Computed values

When a Ga atom (with a share of the trapped electrons; neighbours O at 1.87, 1.88 and 1.92 Å; nearest metal Ga at 2.40 Å; 4.55 Å from the defect) at an O vacancy holding one H (charge -1; as H on metal; the missing O was bonded to 1 In and 2 Ga; nearest metals Ga at 1.6 Å, In at 2.1 Å, Ga at 2.5 Å, Zn at 3.4 Å and In at 3.5 Å) in a-InGaZnO4 at a low density of 5.53 g/cm³ is calculated with HSE06 on r2SCAN geometries (remark: such values missed their lab check; a learned potential made the glass; metals trap two of the electrons, and in HSE06 such forms are almost never as stable as charge +1; includes a lasting rearrangement of the glass), the quadrupole coupling C_Q of ⁷¹Ga is -24.8 MHz and the field-gradient asymmetry η is 0.61.